gaseous GaF3(thf), name: trifluoro(tetrahydrofuran)gallium | ωB97X-D3(BJ) | shortest Ga-F distance (center to ligand): 1.755 Å | longest Ga-F distance (center to ligand): 1.766 Å | Ga-O distance: 1.978 Å | smallest F-Ga-F angle: 115 degrees | largest F-Ga-F angle: 120 degrees | smallest F-Ga-O angle: 98 degrees